First-principles data

Ba$_3$MgTa$_2$O$_9$ (barium magnesium tantalum oxide) (space group P$\bar{3}$m1) was studied in HSEsol, where its electronic permittivity equals 4.12. NbInCa$_2$O$_6$ (space group P2$_1$/c) was studied in r2SCAN0, where its electronic permittivity equals 3.92.